Computed values

vdW-DF2 predicts that the (110) surface of Mg3Sc4Al [P4/mmm] (9.9 Å film) has an electron work function of 4.02 eV. LDA gives the (001) surface plane of orthorhombic Ir2RhAl8 [Immm] (thickness t = 11.4 Å) an electron work function of 4.58 eV. HSE06 gives the (0001) surface plane of trigonal indium(I) selenide [P-3m1] (thickness t = 11.1 Å) an electron work function of 3.51 eV. WC gives the (110) surface of WIr [P4/mmm] (11.7 Å film) an electron work function of 4.84 eV. PBEsol predicts that the (100) surface plane of monoclinic Zr2MoN3 [C2/m] (thickness t = 17.1 Å) has an electron work function of 3.74 eV. r²SCAN predicts that the (010) surface of CaMg3Zn [P21/m] (4.3 Å film) has an electron work function of 3.12 eV. GAM predicts that the (110) surface plane of tetragonal Co2PdAl3 [P4/mmm] (thickness t = 5.9 Å) has an electron work function of 4.65 eV. HSE06 gives the (110) surface of FePd2Au [P4/mmm] (7.8 Å film) an electron work function of 4.75 eV. PBEsol gives the (111) surface plane of L12 YbIn3 (thickness t = 13.2 Å) an electron work function of 3.85 eV. HSEsol predicts that the (110) surface plane of tetragonal Ru2Co3Al5 [P4/mmm] (thickness t = 8.2 Å) has an electron work function of 4.75 eV. HSE06 predicts that the (101) surface plane of tetragonal Mg5Pd4In4 [I4/m] (thickness t = 9.9 Å) has an electron work function of 3.70 eV. optB88-vdW predicts that the (110) surface of Ta4WRu [P4/mmm] (6.8 Å film) has an electron work function of 4.34 eV. r²SCAN predicts that the (11-20) surface plane of rhombohedral BaPtGa2 [R-3m] (thickness t = 4.3 Å) has an electron work function of 2.70 eV. PBEsol gives Sb substituting for Zr in a sheet of ZrNbSe4 (1 in 6) an electron work function of 5.30 eV. HSE06 gives the (110) surface plane of tetragonal Hf2TaRu [P4/mmm] (thickness t = 11.3 Å) an electron work function of 4.33 eV. r²SCAN+SOC predicts that the (001) surface of Zr2TiRh3 [Immm] (7.3 Å film) has an electron work function of 3.81 eV. HISS predicts that a (100) film of Ti2Al3 (about 8 Å thick ({110} on the underlying cubic axes)) has an electron work function of 3.68 eV. HSE06 gives the (10-10) surface plane of hexagonal Ca3CuIn3Si2 [P-62m] (thickness t = 18.7 Å) (remark: doubtful) an electron work function of 3.12 eV. LDA gives the (100) surface of CaMg2Cu4 [I4/mmm] (13.1 Å film) an electron work function of 4.25 eV. HSE06 predicts that the (001) surface plane of monoclinic CaIn3Bi2 [C2/c] (thickness t = 13.4 Å) has an electron work function of 4.02 eV. r²SCAN gives the (100) surface plane of orthorhombic Ta3W3Mo2 [Immm] (thickness t = 8.0 Å) an electron work function of 4.02 eV. r²SCAN gives a (010) film of BaAg (about 10 Å thick) an electron work function of 2.49 eV. HSE06 predicts that the (110) surface plane of monoclinic Pd2Au8Ag [C2/m] (thickness t = 7.8 Å) has an electron work function of 4.95 eV. r²SCAN+SOC gives the (101) surface plane of tetragonal ordered TiIn0.8Al0.2 [P4/mmm] (thickness t = 11.6 Å) an electron work function of 3.66 eV. HSE06 gives the (11-20) surface plane of rhombohedral WCo [R-3m] (thickness t = 6.7 Å) an electron work function of 4.08 eV. LDA predicts that the (110) surface of Pt3Sn2 [Pnma] (8.9 Å film) has an electron work function of 4.82 eV. HSE06 predicts that the (001) surface plane of orthorhombic La2HfZrPt2 [Ibam] (thickness t = 9.3 Å) has an electron work function of 2.99 eV. r²SCAN predicts that the (010) surface plane of orthorhombic Ta3W2C5 [Immm] (thickness t = 8.8 Å) has an electron work function of 3.85 eV. optB88-vdW gives the (010) surface of Sr2CaGa2Ge2 [Immm] (4.6 Å film) an electron work function of 2.75 eV. PBEsol predicts that the (100) surface plane of tetragonal YRh2Zn2 [P4/mbm] (thickness t = 14.4 Å) has an electron work function of 4.46 eV. LDA gives the (001) surface of CdO [Fm-3m] (11.8 Å film) (remark: doubtful) an electron work function of 5.21 eV. mBEEF predicts that a (0001) film of Nb4W3 (about 13 Å thick ({111} on the underlying cubic axes), with V for the outermost W) (remark: doubtful: the result may owe much to the strain of another method's geometry) has an electron work function of 4.06 eV.